| Crystal | Space group | Case | Functional | Remark | Result |
|---|---|---|---|---|---|
| Ag3Al5 | P4/mmm | (110) surface, 4.0 Å film | GGA-PBEsol | doubtful | density of states within about 0.2 eV of the Fermi level 0.539 states/eV per atom |
| TiSnSe2Te2 | P2/m, monoclinic | - | rVV10 | - | density of states within about 0.2 eV of the Fermi level 0.530 states/eV per atom; shear modulus (Hill average) 10.96 GPa; Young's modulus (Hill average) 29.76 GPa; Poisson's ratio (Hill average) 0.357 |
| NbMo2Al8 | - | (100) film, thickness ≈ 14 Å, indices referred to the ordered cell, Co substituted for the outermost Al | HSE | - | density of states within about 0.2 eV of the Fermi level 0.269 states/eV per atom; spin polarisation near the Fermi level 35.82 %; largest spin moment on one atom 1.750 μB |
| Zr2RuZn | P4/mmm | - | GGA-PBEsol | - | density of states within about 0.2 eV of the Fermi level 0.503 states/eV per atom; shear modulus (Hill average) 55.64 GPa; Young's modulus (Hill average) 148.5 GPa; elastic constant C11 235.8 GPa; elastic constant C12 113.6 GPa; elastic constant C13 118.8 GPa |
| Y3RhPd2Sn3 | P-62m, hexagonal | - | GGA-PBEsol | - | density of states within about 0.2 eV of the Fermi level 0.443 states/eV per atom |
| InSn3Bi | P21/m, monoclinic | (100)-oriented surface, 7.7 Å thick layer | mBEEF | doubtful | density of states within about 0.2 eV of the Fermi level 0.483 states/eV per atom |
| MgYPdAg | F-43m, cubic | (110)-oriented surface, 16.8 Å thick layer | GGA-PBEsol | - | density of states within about 0.2 eV of the Fermi level 0.643 states/eV per atom |
| NbMo4 | I4/m, tetragonal | - | HISS | - | density of states within about 0.2 eV of the Fermi level 0.369 states/eV per atom |
| Heusler V3Al | - | (110)-oriented surface, 8.5 Å thick layer | vdW-DF-C09 | - | density of states within about 0.2 eV of the Fermi level 1.107 states/eV per atom |
| Sc4InGaN2 | P-6m2, hexagonal | - | HISS | - | density of states within about 0.2 eV of the Fermi level 0.410 states/eV per atom |
| CaMg5Ga2 | Immm, orthorhombic | (100)-oriented surface, 10.1 Å thick layer | r²SCAN | doubtful | density of states within about 0.2 eV of the Fermi level 0.379 states/eV per atom |
| CaCu2Al | - | (11-20) film, roughly 10 Å in thickness, outermost Al sites occupied by Sn | HSEsol | - | density of states within about 0.2 eV of the Fermi level 0.284 states/eV per atom |
| CoCu2Al4 | - | (100) film, about 12 Å thick (on the ordered crystal's own axes), with Sn for the outermost Al | HSEsol | - | density of states within about 0.2 eV of the Fermi level 0.383 states/eV per atom |
| CaY4Pt5 | - | (101) film, about 10 Å thick ({510} on the underlying cubic axes), with Ni for the outermost Pt | BLYP | - | density of states within about 0.2 eV of the Fermi level 0.594 states/eV per atom |
| Pd2P | Fm-3m, cubic | (311)-oriented surface, 8.5 Å thick layer | GGA-PBEsol | - | density of states within about 0.2 eV of the Fermi level 0.667 states/eV per atom |
| TlFeS2 | C2/m, monoclinic | - | DFT-LDA | not the ground state; doubtful | density of states within about 0.2 eV of the Fermi level 0.610 states/eV per atom |
| CoTe2 | C2/m | (110) surface, 10.0 Å film | r²SCAN | - | density of states within about 0.2 eV of the Fermi level 0.545 states/eV per atom |
| VAu | P21/m, monoclinic | - | r²SCAN | - | density of states within about 0.2 eV of the Fermi level 0.773 states/eV per atom; mean Fermi velocity 3.247 10⁵ m/s |
| Ti4RuAlN2 | P-6m2 | (11-20) surface, 5.9 Å film | GGA-PBEsol | - | density of states within about 0.2 eV of the Fermi level 0.653 states/eV per atom |
| AuAgCu2 | Pmmm, orthorhombic | (110)-oriented surface, 8.8 Å thick layer | HSE | doubtful | density of states within about 0.2 eV of the Fermi level 0.323 states/eV per atom |
| SrCaAg | I4mm, tetragonal | - | r2SCAN+rVV10 | - | density of states within about 0.2 eV of the Fermi level 0.817 states/eV per atom; mean Fermi velocity 4.434 10⁵ m/s |
| LaPdIn2 | Cmcm, orthorhombic | (001)-oriented surface, 11.2 Å thick layer | r2SCAN+D3(BJ)+SOC | - | density of states within about 0.2 eV of the Fermi level 0.599 states/eV per atom |
| Ir2AuZn3 | P4/mmm, tetragonal | (101)-oriented surface, 11.6 Å thick layer | DFT-LDA | - | density of states within about 0.2 eV of the Fermi level 0.459 states/eV per atom |
| HfPd4Zn5 | P4/mmm, tetragonal | (101)-oriented surface, 12.1 Å thick layer | DFT-LDA | - | density of states within about 0.2 eV of the Fermi level 0.427 states/eV per atom |